Simulation summary

Within r2SCAN, against HSE06's band edges, H at an interstitial site (Hᵢ) in antifluorite Mg₂Si is found to have a donor ionisation energy (EC − ED) of 0.05 eV, a deepest defect level measured from the nearest band edge of 0.05 eV, an acceptor level above the VBM of 0.52 eV and a H⁺ interstitial formation energy at the valence band edge of 1.15 eV. Cl at an interstitial site (Clᵢ) in ilmenite-type ZnTiO₃ was studied in r2SCAN, against HSE06's band edges, where its donor ionisation energy (EC − ED) equals 2.31 eV, its acceptor level above the VBM equals 2.46 eV and its deepest defect level measured from the nearest band edge equals 2.31 eV.